DFT results

Crystal & Symmetry & System & Functional & Remark & Result \\
\hline
Nb3VO8 & Cmmm & -3% uniaxial strain along [010], other dimensions held & PBEsol & not the ground state & magnetization M 0.3 μB per atom \\
Co2PdNi & Cmmm, orthorhombic & - & PBEsol & - & magnetization M 1.1 μB per atom \\
Ga2BP3 & Imm2, orthorhombic & (001)-plane biaxial strain: -3% & PBEsol+D3(BJ) & - & electron effective mass 0.28 m₀ \\
TaSiCSn & Pmm2, orthorhombic & - & PBE & - & longest Ta–neighbour distance in the first coordination sphere 3.101 angstrom \\
HfSnS2Se2 & Pm, monoclinic & - & LAK & doubtful: so small a gap may close between the k-points & computed energy gap 0.0 eV \\
VTaC2 & P-6, hexagonal & under 5 GPa pressure & PET-MAD-S 1.6 (machine-learned potential) & - & volume per atom 11 A^3/atom \\
PbSiGe2 & P3m1, trigonal & ε_[11-20] = -2.25%, uniaxial & PBEsol & - & lattice parameter a 4.169 angstrom; lattice parameter c 6.939 angstrom; volumetric mass density 6.145 g/cc; mean distance to the closest neighbouring atom 2.481 angstrom; minimum first-shell coordination distance d_min of Ge 2.409 angstrom; longest Ge–neighbour distance in the first coordination sphere 2.719 angstrom \\
ordered In0.5GaAl0.5O3 & Cm, monoclinic & - & PBE & - & minimum first-shell coordination distance d_min of In 2.128 angstrom; longest In–neighbour distance in the first coordination sphere 2.222 angstrom \\
ordered Hf0.5Ti0.5Si & P21/m, monoclinic & ε_[010] = -1%, uniaxial & LDA & - & DOS within ~0.2 eV of EF 0.278 states/eV per atom; elastic strain energy 1.139 meV/atom; applied uniaxial stress (σ > 0 for tension) -2.092 GPa \\
barium ditelluride (BaTe2) & I4/mcm, tetragonal & (001)-plane biaxial strain: -1% & r2SCAN & - & computed direct gap Eg,dir 1.522 eV \\
Co3Rh & P-6m2, hexagonal & - & LDA & - & computed energy gap 0.0 eV \\
ordered InP0.5As0.5 & P-4m2, tetragonal & - & PET-OMAD-S (machine-learned potential) & - & volume per atom 27 A^3/atom \\
TaW4Ti3 & Cmmm & - & EAM (force field) & - & lowest Γ-point phonon frequency excluding acoustic modes (imaginary reported as negative) 26.40 cm⁻¹ \\
L12 LiAu3 & - & - & LDA+SOC & - & average electron speed at the Fermi level 7.661 10⁵ m/s \\
ordered Hg0.5Zn0.5S0.5Se0.5 & P3m1, trigonal & - & PBEsol & - & elastic stiffness c33 114.0 GPa; elastic stiffness c44 17.68 GPa; VRH Poisson's ratio 0.349; polycrystalline longitudinal sound velocity 3.698 km s⁻¹; transverse acoustic velocity vT in polycrystalline form 1.781 km s⁻¹; elastic Debye temperature θD 207.0 K \\
antimony sulfide (Sb2S3) & - & free-standing 2D crystal & PBE & - & lattice parameter a 3.852 angstrom; lattice parameter b 9.322 angstrom; mean distance to the closest neighbouring atom 2.516 angstrom; thickness between the outermost atoms 6.647 angstrom; minimum first-shell coordination distance d_min of Sb 2.489 angstrom; longest Sb–neighbour distance in the first coordination sphere 2.785 angstrom \\
La2CoCuSb4 & P-4m2, tetragonal & biaxially strained by +1.5% in the (001) plane, cell otherwise fixed & MACE-MPA-0 (machine-learned potential) & - & elastic strain energy 5.215 meV/atom; average in-plane normal stress (+ tensile, − compressive) 2.168 GPa \\
ordered CdS0.5Se0.25Te0.25 & P3m1, trigonal & - & PBEsol & - & computed energy gap 0.0 eV \\
GaAlN2 & P3m1 & at 20 GPa & HSE06@PBE & - & computed energy gap 5.1 eV \\
Zr6AlSb & C2/m & +2% biaxial strain in the (001) plane & PBEsol & - & longest Sb–neighbour distance in the first coordination sphere 3.217 angstrom; out-of-plane strain ε⊥ for the (001) orientation -2.342 % \\
VAl3O6 & R3, rhombohedral & - & PBE & - & maximum local spin moment 1.825 μB \\
W2CO & Cc, monoclinic & under 6 GPa pressure & r2SCAN & - & volume per atom 10 A^3/atom \\
ordered Cd0.2Hg0.2Zn0.6S & R3m, rhombohedral & (0001)-plane biaxial strain: +1.6% & r2SCAN & - & volume per atom 22 A^3/atom \\
MnFeNi6 & Cmmm, orthorhombic & - & MEAM (force field) & without LO-TO splitting & top zone-centre optical mode 307 cm⁻¹ \\